DFT results

compound, symmetry, system, method, remark, substitution energy [eV]
Cs2AgBiBr6, I4/mmm, "Br-site I (IBr), 1 in 18", MACE-MPA-0 (machine-learned potential), -, 0.5
orthorhombic MnAl6, -, "Mn-site Pd (PdMn), 1 in 6", HSE06, -, -2.5
ScRhGaAl4, P4/mmm, "Al-site In (InAl), 1 in 16", PBEsol, -, 0.6
orthorhombic SiS2, -, "Si-site Ru (RuSi), 1 in 16", rVV10, -, 2.7
Cs2PbTe2, C2/c, "Te-site I (ITe), 1 in 12", LDA, doubtful: it includes the strain energy of another functional's geometry, -0.6
In5AlP6, C2, "Sn substituting for P (site 3 of 3), 1 in 18", PET-OMat-S (machine-learned potential), -, 1.7
CuGa2Te4, P-42m, "Te-site I (ITe), 1 in 16", PBEsol, -, -0.5
Ni2AgCuIn8, P422, "Ni-site Co (CoNi) (site 2 of 2), 1 in 4", MACE-MPA-0 (machine-learned potential), -, 0.5
Zn2SiO4 phase II, -, "Si-site Rh (RhSi), 1 in 6", HSE06, doubtful: it includes the strain energy of another functional's geometry, 9.4
Y2Pd4InGe3, C222, "La substituting for Y, 1 in 6", HSE06, -, -0.3
Sc2HfRu3, P-3m1, "Pd substituting for Ru (next to 1 Hf and 7 Sc), 1 in 18", PET-OMat-S (machine-learned potential), -, -1.1
MgNi2O4, Cmcm, "Co substituting for Ni, 1 in 12", r2SCAN, -, -0.7
stannite Cu2HgSiTe4, I-42m, "Pt substituting for Si, 1 in 5", HSE06, -, 0.8
CaGe2O5, Pbam, "Bi substituting for Ca, 1 in 4", MACE-MPA-0+D3(BJ) (machine-learned potential), -, 4.9
NbPtCu4, F-43m, "Au substituting for Cu, 1 in 16", BLYP, doubtful: it includes the strain energy of another functional's geometry, 0.5
K3Ta2PbO9, P-3m1, "K-site Y (YK) (site 1 of 2), 1 in 6", HSE06, -, -9.1